When the band of the symmetric N-C stretch of CH3 bonded to N (mixed with the rock of CH3 bonded to N; Si-N stretch of N bonded to two C and Si; the higher in wavenumber of 2 such; one mode per cell) at the reacting site after the step Hf-O-H* + SiH(NMe2)3 → Hf-O-SiH(NMe2)2* + HNMe2 (earlier: HfCl4 binds at O-H and loses Cl as HCl, then H2O replaces the grafted group's Cl with OH, releasing HCl (three times)) on SiO2(101) (α-cristobalite, 4.9 single silanols/nm²) (slab model with a cell area of 1.6 nm²) is calculated with PBEsol (remark: the product may have lower forms), the mean bond distance of the stretching bonds is 1.448 Å.

We ran rev-vdW-DF2 on an ordered monolayer of the carboxylic acid C12H25NO2 (R-COOH → RCOO* + H*, R = 11-aminoundecyl, H* on a surface anion) on adsorbate-free wurtzite-structure ZnO(10-10) (packing density 2.98 molecules/nm², 1 per supercell) (remark: this kind of calculation missed its lab check; such changes were mostly too negative) and found that its Φ_coated − Φ_uncoated (step in E_vac at zero band bending) is -0.48 eV.

We ran LDA on polar orthorhombic (Pca21) Hf0.5Zr0.5O2 with Al on 6.25% of the cation sites and compensating vacancies on 1.56% of the O sites (clamped to the polar phase's (001) plane at +1% biaxial strain, in its own lowest orientation, one quasi-random Hf15Zr15Al2O63 cell) (remark: not checked against measurements) and found that its shortest pseudocubic lattice parameter is 4.950 Å, its median of the three pseudocubic lattice parameters is 5.027 Å and its longest pseudocubic lattice constant is 5.230 Å.

We ran r2SCAN+rVV10 on Hf0.25Zr0.75O2:La (Pca2₁, 6.25% cation-site substitution, 1.56% of O sites vacant for charge balance) (relaxed lattice parameters and positions (zero stress), one Zr23Hf7La2O63 SQS, no configurational averaging) and found that its mean BEC of La is 4.31 e, its mean BEC of Zr is 5.33 e, its mean BEC of Hf is 5.23 e and its mean BEC of O is -2.66 e.

We ran r2SCAN on Ir solute at the Σ9(221)[1-10] STGB in bcc Mo (1 solute atom per 0.89 nm²) (remark: this method missed its lab check) and found that its segregation energy at the preferred site with respect to the substitutional position in bulk Mo (negative = exothermic) is -1.71 eV.

When a parallel bilayer of H-WTe2 on PtS2 in AbC BcB stacking (stacking sequence read from the bottom up, capital letters denote anions, lattice-matched by strain) is calculated with LDA (remark: not checked against measurements), the VBM relative to the vacuum level above is -5.036 eV and the vacuum-aligned CBM (top-side vacuum reference) is -4.421 eV.

We ran r2SCAN on the Σ35 (513)[11-2] symmetric tilt grain boundary in fcc Cu (cutoff 450 eV, 40-site bicrystal, shortest transverse dimension 4.4 Å, GBs spaced 12 Å, strained in tension along the normal at 0 K with transverse lattice vectors frozen) (remark: a rearranged structure's, as its atoms slid first) and found that its mean lateral stress at the highest normal stress, tension positive is 12.4 GPa and its shear stress on the boundary plane at the highest normal stress is 0.0 GPa.

We ran HSE06 on H interstitial near the o-Hf0.5Zr0.5O2(100)/a-Al2O3 interface (0.2 Å deep on the o-Hf0.5Zr0.5O2 side of interface 2, +1 charge state bonded to 1 O, -1 charge state bonded to 1 Al) (remark: one site in one model; its depth differs with its charge) and found that its M_tot (spin) for charge state -1 is 0.00 Bohr magnetons, its shortest bond distance from the H atom, to a neighbouring Al, charge state -1 is 1.704 Å and its intrinsic atomic orbital (IAO) partial charge of H in charge state -1 is -0.30 e.

When a Zn atom (neighbours O at 1.99, 2.05, 2.06 and 2.07 Å; H at 1.82 Å; nearest metal Zn at 2.89 Å; 1.82 Å from the defect) at interstitial H (charge -1; as H on metal; nearest metals Zn at 1.8 Å, In at 2.0 Å, Zn at 2.8 Å, Zn at 3.0 Å and In at 3.0 Å) in amorphous indium zinc oxide with an atomic In:Zn ratio of 1:2 is calculated with LAK ΔSCF on r2SCAN geometries (remark: not checked against measurements; a learned potential made the glass; usually not the lowest form at this charge; without the cell's charged background, about 0.2 eV higher per unit of positive charge), the zinc 2p core-level binding energy minus its mean value in the film without defects is -0.32 eV.

We ran LC-ωPBE-D3(BJ)/SMD//B3LYP-D4 on the aqueous cleavage of the Si-O bond of SiF-O at a corner of the cube Si8O12, whose other corners bear H (a cluster model of SiO2) by HF (microsolvated by 3 extra waters, 1 mol/L etchant, associative route) (remark: this method missed its lab check) and found that its G_rel of the product complex (25 °C, reference: infinitely separated reactants) is 31.5 kJ/mol.

When an N vacancy with added H and F near the interface of Si3N4 on Si(001) (0.1 Å into the Si from interface 1) is calculated with r2SCAN (remark: one site in one model; one charge is only metastable; the same calculation in HSE06 missed its lab check), the thermodynamic transition level ε(0/-1) relative to the Si valence band maximum is 1.02 eV.

We ran r2SCAN on P trapped at a vacancy of N in ZrN (Fm-3m) (P next to 6 Zr, including the vacancy's formation, P taken from PH3 with release of H2, removed N referred to the pure element) (remark: not checked against measurements) and found that its solution energy E_sol excluding zero-point energy is 3.35 eV and its E_sol (with ZPE) is 3.19 eV.

We ran LC-ωPBE-D3(BJ)/SMD//B3LYP-D4 on the cleavage of the Si(OH)2-O Si-O bond in ring Si(OH)2O(SiH2O)2 (strained-SiO2 cluster model) by HF in the presence of H3PO4, in water (with 3 extra water molecules treated explicitly, 1 mol L⁻¹ preassembled etchant, via an associative pathway) (remark: this method missed its lab check; the change with temperature is unreliable) and found that its log10 of the Eyring rate constant per bond (s⁻¹) at 80 °C and 1 M preassociated etchant is 3.4 and its log10 of the Eyring rate constant per bond (s⁻¹) at 160 °C and 1 M preassociated etchant is 3.2.

When the dissociative attachment process e + AsH2(NiPr2) → H + AsH(NiPr2)⁻ in the gas phase is calculated with B2GP-PLYP-D3(BJ)//ωB97X-D3(BJ) (remark: not checked against measurements), the thermochemical onset at 0 K is 1.88 eV.

We ran HSE06 on B on Ga's site next to a vacancy of Ga in zinc-blende GaAs (F-43m) (charge 0, spin 3/2, about Cs symmetry, nucleus: As with 4 Ga at 2.45 to 2.47 Å, 8.35 Å from the atom with the most spin) (remark: the ground state is unsure) and found that its Voronoi atomic spin population ρ is 0.040 electrons, its PAW-sphere s spin population of the atom is 0.002 electrons and its atomic p spin population ρp (PAW sphere) is 0.022 electrons.

We ran HSE06 at r2SCAN's lattice on C on P's site next to P on In's site in zinc-blende InP (F-43m) (charge -1, C3v symmetry, local vibrational mode: the 3rd highest of 6, 2-fold degenerate, in a phonon gap) (remark: its lab check passed, but had no case like this) and found that its vibrational wavenumber in the harmonic approximation using a cell with 64 sites and a single k point is 257 cm⁻¹.